Calculated properties

At the r²SCAN+rVV10 level, BiMgS2Cl in Pnma shows a net spin moment of 0.00 Bohr magnetons per atom.

At the r²SCAN+rVV10 level, Br (bromine) in No. 64 shows a net spin moment of 0.00 Bohr magnetons per atom.

According to DFT-PBE, Fe3PbSr4O12 in No. 204 has a net spin moment of 0.60 Bohr magnetons per atom.

According to DFT-r2SCAN, CoFeRe2Si2 in No. 40 has a net spin moment of 0.00 Bohr magnetons per atom.

According to DFT-r2SCAN, CuLi5O2S in No. 123 has a net spin moment of 0.00 Bohr magnetons per atom.

According to HSEsol, CdCl2 (cadmium chloride) in No. 164 has a net spin moment of 0.00 Bohr magnetons per atom.

According to DFT-PBE, TaAlMg2O6 in No. 146 has a net spin moment of 0.00 Bohr magnetons per atom.

According to DFT-r2SCAN, TiOF2 (titanium oxyfluoride) in No. 148 has a net spin moment of 0.00 Bohr magnetons per atom.

According to DFT-HSE06, KTe (dipotassium ditelluride) in No. 194 has a net spin moment of 0.00 Bohr magnetons per atom.

According to DFT-r2SCAN, Ni2O3 (nickel(III) oxide) in No. 167 has a net spin moment of 0.40 Bohr magnetons per atom.

At the DFT-r2SCAN level, Ta6Nb4W2Au3 in Cmmm shows a net spin moment of 0.00 Bohr magnetons per atom.

According to r²SCAN+rVV10, AuF3 in P6122 has a net spin moment of 0.00 Bohr magnetons per atom.